compound	case	functional	remark	ΔEIS vs. DB⁰ + NH3(g) [eV]
•Ge≡Ge3 defect near the GeO2/Ge(001) interface	0.9 Å into the Ge from interface 1, total charge 0, reaction: among the atoms of Ge• + NH3, a step that breaks Ge-Ge and N-H and forms Ge-H and Ge-N	LC-ωPBE	one path at one site in one model; an end point may not be fully relaxed; may include a change elsewhere in the stack; not checked against measurements	-0.16